Computed values

| crystal | space group | method | result |
|---|---|---|---|
| HfBi₂ | No. 129 | r2SCAN | incompressibility 79 GPa |
| HfSeTe | No. 164 | HSE06+D3(BJ) | calculated bandgap 0.30 eV |